NiAuAl4 (P3m1), cell parameters taken from NiCuAl4 / DFT-PBEsol / R(589 nm) 69.64 % / 589 nm refractive index 2.581 / optical extinction coefficient at a wavelength of 589 nm 4.602 / 193 nm refractive index 0.782 / optical extinction coefficient at a wavelength of 193 nm 2.148
ordered Ti0.5Zr0.5Al2 (F-43m) / DFT-r2SCAN / R(589 nm) 56.53 % / 589 nm refractive index 3.909 / optical extinction coefficient at a wavelength of 589 nm 3.446 / 193 nm refractive index 1.239 / optical extinction coefficient at a wavelength of 193 nm 2.993
TiNbAl6 (Cmme) / DFT-r2SCAN / R(589 nm) 51.80 % / 589 nm refractive index 4.511 / optical extinction coefficient at a wavelength of 589 nm 2.658 / 193 nm refractive index 1.232 / optical extinction coefficient at a wavelength of 193 nm 3.267
TaTi2C (Cmmm) / TASK / R(589 nm) 51.84 % / 589 nm refractive index 3.225 / optical extinction coefficient at a wavelength of 589 nm 2.989 / 193 nm refractive index 1.843 / optical extinction coefficient at a wavelength of 193 nm 2.269
SrO4 (C2/c) / DFT-PBEsol / R(589 nm) 80.94 % / 589 nm refractive index 0.061 / optical extinction coefficient at a wavelength of 589 nm 0.405 / 193 nm refractive index 1.692 / optical extinction coefficient at a wavelength of 193 nm 0.361
VBSbO (P4/nmm) / DFT-PBEsol / R(589 nm) 51.75 % / 589 nm refractive index 2.788 / optical extinction coefficient at a wavelength of 589 nm 2.960 / 193 nm refractive index 1.369 / optical extinction coefficient at a wavelength of 193 nm 1.867
Pd12AuSn3 (P4/mmm) / r2SCAN+rVV10 / R(589 nm) 62.89 % / 589 nm refractive index 2.788 / optical extinction coefficient at a wavelength of 589 nm 3.962 / 193 nm refractive index 1.348 / optical extinction coefficient at a wavelength of 193 nm 1.598
Ag2WBr6 (R-3), +1.5% biaxial strain in the (0001) plane / DFT (LDA) / R(589 nm) 10.81 % / 589 nm refractive index 1.850 / optical extinction coefficient at a wavelength of 589 nm 0.418 / 193 nm refractive index 2.285 / optical extinction coefficient at a wavelength of 193 nm 1.526
Ba2Ag4CuGe3 (P-4m2), biaxial ε∥ = +1%, (001) plane / DFT-r2SCAN / R(589 nm) 56.26 % / 589 nm refractive index 2.123 / optical extinction coefficient at a wavelength of 589 nm 3.108 / 193 nm refractive index 1.216 / optical extinction coefficient at a wavelength of 193 nm 1.734
MgTaRu2 (P4/mmm) / WC / R(589 nm) 54.67 % / 589 nm refractive index 4.450 / optical extinction coefficient at a wavelength of 589 nm 3.093 / 193 nm refractive index 1.337 / optical extinction coefficient at a wavelength of 193 nm 2.635
AgGe (P6/mmm) / DFT-r2SCAN / R(589 nm) 79.12 % / 589 nm refractive index 1.407 / optical extinction coefficient at a wavelength of 589 nm 4.601 / 193 nm refractive index 0.938 / optical extinction coefficient at a wavelength of 193 nm 1.833
thortveitite-type indium disilicate, at 10 GPa / G0W0+BSE / R(589 nm) 8.494 % / 589 nm refractive index 1.823